Simulation summary

low-cristobalite SiO₂ (101) facet carrying trimethylsilyloxy groups at 2.4/nm² and OH at 2.4/nm², O atom (in C3H6O2; bonded to H and C) of reacted EtCOOH (turned into C4H9O2 (with CH3 from the slab, on Si)), coverage 0.61 per nm²
functional: r²SCAN+rVV10
remark: one of several forms of this termination; other products may be lower
bond length O-H: 0.96 Å
bond length O-C: 1.42 Å
height above the adsorbate-free surface's top heavy atom: 0.9 Å

a 5-atom Co cluster on monolayer MoSe2, lowest flat-lying form
functional: r²SCAN+rVV10
remark: the flat form isn't level
shortest Co-Co distance within the cluster: 2.30 Å
shortest distance to a surface Se atom: 2.32 Å
net Bader charge on the cluster: 0.85 e
net Hirshfeld spin moment on the cluster: 10.5 μB
adhesion energy against the free cluster frozen in this shape (positive if bound): 3.41 eV

gas-phase dissociation AlCl2(StBu)⁺ → AlCl2 + StBu⁺ (rearranged)
functional: ωB97M-V//ωB97X-D3(BJ)
remark: not checked against measurements
dissociation energy at 0 K: 1.28 eV

a-InGaZnO₄ at a low density of 5.24 g/cm³, Ga atom (bonded to 4 O; 3.24 Å from the defect) at interstitial H (charge +1; as a hydroxyl; nearest metals Ga at 2.4 Å, Zn at 2.5 Å, In at 2.9 Å, Zn at 2.9 Å and Zn at 3.0 Å)
functional: LAK on r²SCAN geometries
remark: such values missed their lab check; a learned potential made the glass; includes a lasting rearrangement of the glass
quadrupole coupling C_Q of ⁷¹Ga: 13.2 MHz

cyclo[CH2CH2CH2CH2CHCH] adsorbed on Si-terminated Mo3Si(110)
functional: optB88-vdW//rev-vdW-DF2
remark: the same calculation in rev-vdW-DF2 missed its lab check on binding energies
harmonic free energy of adsorption at 10 Pa (200 °C): 0.51 eV
harmonic free energy of adsorption at 10 Pa (300 °C): 0.76 eV
harmonic free energy of adsorption at 10 Pa (400 °C): 0.99 eV

bare C54-TiSi2(001), MoO2Cl2 adsorbed on a full inhibitor layer of butanethiol (bound by BuSH → C4H9S* + H*; 5.1 per nm²), less one molecule per cell,, 1.57 nm² cell
functional: r²SCAN+rVV10
remark: the slab has a lower form
shortest distance from the molecule's Mo to an inhibitor's S: 2.57 Å
shortest distance from the molecule's O to the surface's Ti: 2.04 Å
shortest distance from the molecule's O to the surface's Si: 1.64 Å
height of the precursor's Mo above the undisturbed layer's top heavy atom: -3.7 Å
net Bader charge of the adsorbed molecule: -1.44 e

polar orthorhombic (Pca21) Hf₀.₅Zr₀.₅O₂ with Sc on 6.25% of the cation sites and compensating vacancies on 1.56% of the O sites, (111) film at -1% biaxial strain, one quasi-random Hf15Zr15Sc2O63 cell
functional: r²SCAN+rVV10
remark: not checked against measurements
lattice constant a: 5.214 Å
lattice constant b: 5.018 Å
lattice constant c: 5.066 Å

zinc-blende InAs (space group F-43m), Fe on In's site, neutral, 5 unpaired electrons, 1e20 defects/cm³
functional: r²SCAN + T-matrix and Boltzmann transport
remark: this method missed its lab check; leaves out scattering by the defect's spin or reorientation; the host's gap nearly or wholly closes in this functional
mean phonon-defect scattering rate (0.5 THz): 0.049 ns⁻¹
mean phonon-defect scattering rate (1 THz): 1.4 ns⁻¹
mean phonon-defect scattering rate (1.5 THz): 15 ns⁻¹
mean phonon-defect scattering rate (2 THz): 59 ns⁻¹

aqueous [Y(H2PO4)(H2O)7]²⁺, square antiprismatic, singlet, ligand bound by 1 phosphoryl O, protonated at phosphoryl O ×2; ligand, in any protonation state: phosphate
functional: ωB97M-V/SMD//B3LYP-D4 with no outer waters
Wiberg bond order from Y to the ligand's phosphoryl O: 0.44
lowest Wiberg bond order from Y to water: 0.30
highest Wiberg bond order from Y to water: 0.32

gas-phase dissociative ionization e⁻ + Cr(acac)2 → Cr(acac) + acac⁺ (rearranged) + 2 e⁻, acac: acetylacetonato
functional: ωB97M-V//ωB97X-D3(BJ)
remark: not checked against measurements
thermochemical threshold energy at 0 K: 13.66 eV

NCCN(a) → 2 CN(a) over Rh(111)
functional: RPBE//rev-vdW-DF2
activation barrier from the adsorbed reactant: 1.05 eV

SiH₃Br* → SiH₃* + Br* on the Si-terminated TaSi₂(10-12) surface
functional: rev-vdW-DF2
remark: not checked against measurements
reaction energy (each species adsorbed separately): -1.27 eV